First-principles data

* nickel silicide (NiSi) (Pnma), freestanding [010]-oriented nanowire, 1.28 nm in diameter,, 36 atoms per unit cell, composition Ni18Si18: r²SCAN density of states at the Fermi level 0.402 states/(eV atom)
* gaseous MoO(Me-amd)2⁻, doublet, anion of: bis(N,N'-dimethylacetamidinato)oxomolybdenum: ωB97X-D3(BJ) (remark: the ion is at best metastable) zero-point energy 7.191 eV
* clean rutile TiO2(110) surface, etch step *OH + *OH → *O + H2O(g) (H2O forming from OH and a neighbouring OH; once the site has reacted with 2 HBr), cell area 1.15 nm²: HSE06-D3(BJ)//r²SCAN+rVV10 (remark: not checked against measurements; a better way to the gas may need less; sensitive to the slab's thickness; the initial surface may have a lower form) overall barrier height with desorption, max(Ej − Ei) for state j after state i 2.26 eV
* interstitial molecular O2 in low-density amorphous InGaZnO4 (ρ = 4.75 g/cm³), at a void-edge site hosting molecular O2 (S = 1) at q = 0, neither O coordinated to a metal: DD-PBE0 (remark: a learned potential made the glass; not checked against measurements, and a related check on crystals missed; one site in one model; includes a lasting rearrangement of the glass) effective U parameter (correlation energy) 0.88 eV
* amorphous SiO2 with 4.1×10¹⁴ OH/cm², bis(cyclopentadienyl)dimethylhafnium adsorbed on a full inhibitor layer of butylphosphonic acid (bound by BuPO3H2 + OH* → PC4H10O3* + H2O; 3.4 per nm²), supercell area of 1.45 nm²: r²SCAN+rVV10 (remark: not checked against measurements; one patch of a glass that a learned potential made; the slab has a lower form) molecular E_ads, negative for exothermic adsorption -0.83 eV
* the gas-phase dissociative electron attachment e⁻ + C4F10 → n-C3F7 + CF3⁻, parent molecule: decafluorobutane: B2GP-PLYP-D3(BJ)//ωB97X-D3(BJ) (remark: not checked against measurements) thermochemical threshold at 0 K 2.06 eV
* monoclinic HfO2 (P21/c), interstitial oxygen (O_i), total magnetic moment 1 μB for q = +1 and 0 μB for q = 0: DD-r²SCAN (remark: one vibration describes it poorly; from an extrapolated curve; such barriers missed their lab check, and real ones can be far lower) electron capture barrier from Marcus theory (initial charge state +1) 2.02 eV
* Si–O bond scission in Si(OH)2F-OSiH3, a molecular model of SiO2, via acidic hydrolysis with H3O⁺ in water, associative pathway, 2 additional explicit waters, etchant concentration 1 mol/L: ωB97M-V/SMD//B3LYP-D4 (remark: this method missed its lab check; the vibrations don't confirm a saddle; probably too high, as the hydronium must stay beside the bond) electronic energy of the second transition state (hydrogen transfer) with respect to the isolated reactants 15.0 kJ/mol